DFT results

Formula; Symmetry; System; Method; Remark; Change in energy per interstitial if begun instead near sites of Co, with those atoms pushed between the sites [eV]; Energy difference per interstitial, starting on the DFT-searched site instead of the original site [eV]
cobalt disilicide (CoSi2); Fm-3m; random distribution of interstitial carbon, 2.9 per 100 lattice sites, initial site selected by a machine-learning potential; DFT-PBEsol; "the interstitials may not be on their most stable site; not fully relaxed"; -0.26; -0.07